TiSnPtS6 in P3m1, #156 / LAK / electron effective mass: 1.03 m0
Ca3PbSe4 in I4/mmm, #139 / PBEsol / electron effective mass: 0.15 m0
RhBiSe in P2_13, #198, under 3 GPa pressure / mBJ (remark: doubtful) / electron effective mass: 1.71 m0
Cd3Zn2Se4Te in R3m, #160 / HSE06 / electron effective mass: 0.11 m0
C4H4I2ZnN2 in Imma, #74 / TASK / electron effective mass: 2.03 m0
Ag2ZnSiSe2Te2 in C2, #5 / PBEsol (remark: doubtful: the gap is so narrow that the bands may be inverted) / electron effective mass: 0.06 m0
Pb2CdS2Se in Imm2, #44 / TASK (remark: doubtful) / electron effective mass: 0.26 m0
CFN in Imm2 / r2SCAN+D3(BJ) / electron effective mass: 0.77 m0